Q: What does MS0 give for the (11-20) surface of Mg3Hf2 in R-3m (9.5 Å film)?
A: The electron work function is 3.37 eV.

Task: estimate the r2SCAN meta-GGA result for the (110) facet of tetragonal Nb5Mo3 in P4/mmm (9.1 Å thick layer).
Answer: electron work function 4.49 eV

Q: What does HSE06 hybrid DFT give for the (11-20) surface of ZrNiCuAl in P-6m2 (8.3 Å film)?
A: The electron work function is 4.16 eV.

Q: What does DFT-LDA give for the (010) facet of monoclinic LiAs in P21/c (10.5 Å thick layer)?
A: The electron work function is 4.40 eV.

Task: estimate the SG4 result for the (001) facet of orthorhombic NbNiSi in Pnma (7.0 Å thick layer).
Answer: electron work function 4.09 eV

Q: What does HSE06+D3(BJ) give for a sheet of Ta2MoS5Se in Cm (1 layer) (remark: doubtful)?
A: The electron work function is 6.05 eV.

Task: estimate the DFT (PBEsol) result for the (110) facet of tetragonal Ti5Co4Al in P4/mmm (8.1 Å thick layer).
Answer: electron work function 4.18 eV

Task: estimate the HSE06 hybrid DFT result for the (11-20) facet of rhombohedral Cr2GaC in R-3m (8.5 Å thick layer) (remark: doubtful).
Answer: electron work function 4.03 eV